Calculated properties

| compound | space group | theory | result |
|---|---|---|---|
| Cl₁₂IrRb₄Sb | P4/mmm | r²SCAN+rVV10 | Ir–Cl nearest-neighbor distance 2.35 angstrom; Sb–Cl nearest-neighbor distance 2.42 angstrom; Rb–Cl nearest-neighbor distance 3.36 angstrom |
| AuBr₂Cl₂K | C2/c | r²SCAN+rVV10 | Au–Cl nearest-neighbor distance 2.30 angstrom; Au–Br nearest-neighbor distance 2.46 angstrom; K–Cl nearest-neighbor distance 3.32 angstrom |
| CuPt₃Rh | P2₁/m | r²SCAN | Rh–Pt nearest-neighbor distance 2.64 angstrom; Pt–Cu nearest-neighbor distance 2.66 angstrom; closest Pt–Pt contact distance 2.71 angstrom |
| Na3Ho3TeS8 | R-3m | r²SCAN | Te–S nearest-neighbor distance 2.67 angstrom; Ho–S nearest-neighbor distance 2.72 angstrom; Na–S nearest-neighbor distance 2.90 angstrom |
| Cr₂MnO₈Pb | C2/m | r²SCAN+U | Cr–O nearest-neighbor distance 1.62 angstrom; Mn–O nearest-neighbor distance 2.07 angstrom; Pb–O nearest-neighbor distance 2.54 angstrom |
| Cu₂Pd₃Pt | Cmmm | r²SCAN | Pd–Cu nearest-neighbor distance 2.66 angstrom; Pd–Pt nearest-neighbor distance 2.69 angstrom |
| CaGe₂Mn₂ | I4/mmm | r²SCAN | closest Ge–Ge contact distance 2.53 angstrom; Mn–Ge nearest-neighbor distance 2.53 angstrom; Ca–Ge nearest-neighbor distance 3.22 angstrom |
| AgCl₆InLi₂ | R3 | r²SCAN | Li–Cl nearest-neighbor distance 2.51 angstrom; In–Cl nearest-neighbor distance 2.52 angstrom; Ag–Cl nearest-neighbor distance 2.62 angstrom |
| CS₄Sc₈ | R3̄m | r²SCAN | Sc–C nearest-neighbor distance 2.30 angstrom; Sc–S nearest-neighbor distance 2.51 angstrom |
| AcS₄SbTl₂ | Imma | r²SCAN+rVV10 | Sb–S nearest-neighbor distance 2.79 angstrom; Ac–S nearest-neighbor distance 2.96 angstrom; Tl–S nearest-neighbor distance 3.13 angstrom |
| HfVW | Imma | r²SCAN | V–W nearest-neighbor distance 2.62 angstrom; Hf–V nearest-neighbor distance 3.07 angstrom |
| CrO₈P₂SrZn | P1̄ | r²SCAN+U | P–O nearest-neighbor distance 1.51 angstrom; Zn–O nearest-neighbor distance 1.95 angstrom; Cr–O nearest-neighbor distance 2.00 angstrom; Sr–O nearest-neighbor distance 2.51 angstrom |
| As₂InK₂Sr | Pmc2₁ | r²SCAN+rVV10 | In–As nearest-neighbor distance 2.67 angstrom; Sr–As nearest-neighbor distance 3.22 angstrom; K–As nearest-neighbor distance 3.30 angstrom |
| Gd₅Ru₂ | C2/c | r²SCAN | Gd–Ru nearest-neighbor distance 2.72 angstrom |
| H₂O₃Po | P2₁2₁2₁ | r²SCAN+rVV10 | O–H nearest-neighbor distance 1.00 angstrom; Po–O nearest-neighbor distance 2.08 angstrom |
| ZnGa5 | Cmmm | r²SCAN | closest Ga–Ga contact distance 2.86 angstrom; Zn–Ga nearest-neighbor distance 2.86 angstrom |
| NbPdPt | Cmcm | r²SCAN | closest Pd–Pd contact distance 2.79 angstrom; closest Pt–Pt contact distance 2.79 angstrom; closest Nb–Nb contact distance 2.80 angstrom |
| CCrGaMn | P6̄m2 | r²SCAN | Cr–C nearest-neighbor distance 1.99 angstrom; Mn–C nearest-neighbor distance 2.02 angstrom; Mn–Ga nearest-neighbor distance 2.65 angstrom; Cr–Ga nearest-neighbor distance 2.69 angstrom |
| Zr2Ir5AlB2 | P4/mbm | r²SCAN | Ir–B nearest-neighbor distance 2.24 angstrom; Zr–B nearest-neighbor distance 2.62 angstrom; Ir–Al nearest-neighbor distance 2.64 angstrom |
| AgO₈Re₂Tl | C2/m | r²SCAN+rVV10 | Re–O nearest-neighbor distance 1.73 angstrom; Ag–O nearest-neighbor distance 2.42 angstrom; Tl–O nearest-neighbor distance 2.76 angstrom |
| Ce₂CuIr₃ | R3̄m | r²SCAN | Ir–Cu nearest-neighbor distance 2.57 angstrom; Ce–Ir nearest-neighbor distance 2.99 angstrom |
| NaGaSn2Cl6 | R3 | r²SCAN+rVV10 | Sn–Cl nearest-neighbor distance 2.60 angstrom; Na–Cl nearest-neighbor distance 2.83 angstrom; Ga–Cl nearest-neighbor distance 2.96 angstrom |
| AcKO₂ | R3̄m | r²SCAN | Ac–O nearest-neighbor distance 2.55 angstrom; K–O nearest-neighbor distance 2.92 angstrom |
| YSc2Ag4Si4 | Immm | r²SCAN | closest Si–Si contact distance 2.40 angstrom; Ag–Si nearest-neighbor distance 2.51 angstrom; Sc–Si nearest-neighbor distance 2.91 angstrom; Y–Si nearest-neighbor distance 3.05 angstrom |
| Br₆NpTl₃ | P2₁/c | r²SCAN+U | Np–Br nearest-neighbor distance 2.91 angstrom; Tl–Br nearest-neighbor distance 3.27 angstrom |
| F₉Na₂PbRb₃ | P3̄m1 | r²SCAN | Pb–F nearest-neighbor distance 2.07 angstrom; Na–F nearest-neighbor distance 2.18 angstrom; Rb–F nearest-neighbor distance 2.73 angstrom |
| NiPtPuU | F4̄3m | r²SCAN | Pu–Ni nearest-neighbor distance 2.84 angstrom; U–Pt nearest-neighbor distance 2.84 angstrom |
| La₂Pd₂Si | C2/c | r²SCAN | Pd–Si nearest-neighbor distance 2.65 angstrom; La–Pd nearest-neighbor distance 2.98 angstrom |
| CuSc₆Te₂ | P6̄2m | r²SCAN | Sc–Cu nearest-neighbor distance 2.67 angstrom; Sc–Te nearest-neighbor distance 3.01 angstrom |
| Ta₅VW₄ | P4/mmm | r²SCAN | Ta–W nearest-neighbor distance 2.77 angstrom; Ta–V nearest-neighbor distance 2.78 angstrom |
| AuPd₁₄Zr | P4/mmm | r²SCAN | closest Pd–Pd contact distance 2.77 angstrom; Zr–Pd nearest-neighbor distance 2.78 angstrom; Pd–Au nearest-neighbor distance 2.80 angstrom |
| Ce₃Ge₁₃Os₄ | P4₂mc | r²SCAN | Os–Ge nearest-neighbor distance 2.50 angstrom; closest Ge–Ge contact distance 2.58 angstrom; Ce–Ge nearest-neighbor distance 3.10 angstrom |